Calculated properties

At the r²SCAN+rVV10 level, Pca2₁ Hf0.25Zr0.75O2 with 6.25% Ca on cation sites, compensated by vacancies on 3.12% of O sites (fully relaxed Zr23Hf7Ca2O62 supercell, one special quasi-random structure) shows a density of 6.736 g/cm³ and an effective polar phonon frequency of 299 cm-1.
At the DFT (PBEsol) level, randomly placed Pt atoms on W sites in W (Im-3m) (12.0 per 100 lattice sites) shows a density of 19.8 g/cm³ and a volume change from the perfect crystal with as many sites (uncertain by 0.5 points or more) of -0.1 %.
At the rev-vdW-DF2 level, solid Y(phen)(acac)3 (molecular crystal, space group P21/c, Z = 4 in the primitive cell, hypothetical structure based on the Er analogue) shows a density of 1.379 g/cm³ and a lattice constant along the unique axis of 20.795 Å.
At the DFT (r2SCAN) level, amorphous Ti42C17N41 (remark: not checked against measurements; a learned potential made the glass) shows a density of 4.28 g/cm³ and a rough bulk modulus of 150 GPa.
At the DFT (PBEsol) level, oxygen atoms inserted at random interstitial positions in Co2Si (Pnma) (c = 3.1/100 per lattice site, FM starting guess) shows a density of 7.74 g/cm³ and a volume change from the perfect crystal with as many sites (uncertain by 0.5 points or more) of 2.6 %.
According to DFT (PBEsol), antisite disorder in OsAl (Pm-3m) (long-range order parameter 0.00, where 1 is ordered and 0 random, begun with parallel moments) (remark: the lattice partly rebuilt itself on relaxing; a cell changed shape, which a film might not allow; relaxed without spin) has a density of 12.7 g/cm³ and a volume change from the perfect crystal with as many sites (uncertain by 0.5 points or more) of 5.6 %.
At the r²SCAN+rVV10 level, polar orthorhombic (Pca21) ZrO2 with Ge on 6.25% of the cation sites and Ti on 6.25% of the cation sites (stress-free, one quasi-random Zr28Ge2Ti2O64 cell) (remark: the polar phase is strongly distorted) shows a density of 5.860 g/cm³ and an effective polar phonon frequency of 258 cm-1.
At the rev-vdW-DF2 level, solid La(C13H28N3)(C5H5)2 (C13H28N3 has SMILES CC(C)N=C([N-]C(C)C)N(C(C)C)C(C)C) (molecular crystal, space group P21/c, Z = 4 in the primitive cell, hypothetical structure based on the Y analogue) shows a density of 1.415 g/cm³ and a lattice constant along the unique axis of 30.249 Å.
At the DFT (PBEsol) level, non-crystalline Co50Ti50 (melt-quenched, spin-polarised run started ferromagnetic) (remark: a learned potential made the glass) shows a density of 6.85 g/cm³.
According to DFT (PBEsol), randomly distributed S_Si substitutional defects in Si2Ti (Fddd) (11.9 defects per 100 lattice sites, i.e. 18% of the Si sublattice) has a density of 4.24 g/cm³ and a volume change from the perfect crystal with as many sites (uncertain by 0.5 points or more) of -0.1 %.
According to rev-vdW-DF2, solid C3H9BF3P (SMILES C[P+](C)(C)[B-](F)(F)F) (molecular crystal, space group P21/m, Z = 2 in the primitive cell) has a density of 1.500 g/cm³, a lattice constant along the unique axis of 9.088 Å and a lowest optical phonon wavenumber at Γ of 45 cm-1.
According to rev-vdW-DF2, solid Fe(C9H12Br)2 (C9H12Br has SMILES CC(C)(C)[c-]1ccc(Br)c1) (molecular crystal, space group P21/c, Z = 4 in the primitive cell) has a density of 1.714 g/cm³ and a lattice constant along the unique axis of 8.841 Å.
At the r²SCAN+rVV10 level, t-Hf0.25Zr0.75O2:Sc (P42/nmc) with 12.5% Sc on the cation sublattice and 3.12% charge-compensating V_O on the O sublattice (fully relaxed Zr21Hf7Sc4O62 supercell, one special quasi-random structure) shows a density of 6.828 g/cm³ and an effective polar phonon frequency of 229 cm-1.